The etch step (*O)SiF3 + MeOH(g) → *OH + SiF3(OCH3)(g) (MeOH breaking the last Si-O back bond; once the site has reacted with 2 HF) on α-cristobalite SiO<sub>2</sub> cut along the (101) plane and hydroxylated to 4.9 Q³ Si–OH groups per nm² (simulation cell of 1.63 nm²) was studied in HSE06-D3(BJ)//r²SCAN+rVV10 with a ωB97M-V cluster correction (remark: r2SCAN+rVV10 missed its lab check on barriers; a higher saddle may lie on the way; the saddle covers only a later part of the step), where its ΔE‡ relative to the adsorbed reactants equals 1.33 eV and its E<sub>TS</sub> (relative to separated reactants) equals 0.59 eV.